Calculated properties

DFT (r2SCAN) gives the (210) facet of MnV₆Si in Pm3̄ a surface energy σ of 2.61 J m⁻².
DFT (r2SCAN) predicts that the (110) facet of CsCl-type RhLu has a surface energy σ of 1.63 J m⁻².
DFT (r2SCAN) gives the (01-12) surface of CoMnO3 in R-3 a surface energy σ of 1.30 J m⁻².
DFT (r2SCAN) gives the (210) facet of Co₄TiZr in F4̄3m a surface energy σ of 2.52 J m⁻².
DFT (r2SCAN) gives the (224̄3) facet of HgTi₁₁B₂₄ in R3̄m a surface energy σ of 2.64 J m⁻².
DFT (r2SCAN) gives the (110) facet of In₆Li₂Na in Immm a surface energy σ of 0.47 J m⁻².
DFT (r2SCAN) predicts that the (212) facet of Rh₂NiHf in P4/mmm has a surface energy σ of 2.45 J m⁻².
DFT (r2SCAN) predicts that the (211) facet of tetragonal spinel V₂MnO₄ in I4₁/amd (remark: may be polar) has a surface energy σ of 1.52 J m⁻².
r2SCAN+rVV10 predicts that the (0001) facet of Sc₃TlN₂ in P6₃/mmc has a surface energy σ of 1.88 J m⁻².
DFT (r2SCAN) gives the (010) facet of TaZr₃Si₂ in Fmm2 a surface energy σ of 2.51 J m⁻².
DFT (r2SCAN) gives the (101̄0) facet of GaV₂N in P6₃/mmc a surface energy σ of 1.60 J m⁻².
DFT (r2SCAN) gives the (101̄4) facet of HfMgO₃ in R3̄ a surface energy σ of 1.20 J m⁻².
DFT (r2SCAN) predicts that the (011̄5) facet of ZrMgO₃ in R3̄ has a surface energy σ of 1.27 J m⁻².
DFT (r2SCAN) gives the (101) surface of Ni2B in I4/mcm (no spin) a surface energy σ of 2.51 J m⁻².
DFT (r2SCAN) predicts that the (012) facet of Sn₂Pd₂Sc in Pmmn has a surface energy σ of 1.10 J m⁻².
DFT (r2SCAN) predicts that the (0001) facet of shandite-type Tl₂Pd₃S₂ has a surface energy σ of 0.32 J m⁻².